First-principles data

We ran r²SCAN on Sr₃O(CO₄) (space group I4/mcm, No. 140) and found that its theoretical energy band gap is 5.47 eV. We ran r²SCAN+rVV10 on the (101) surface of Ra3Sb4 (space group Fdd2) and found that its γ_surf is 0.49 J/m2.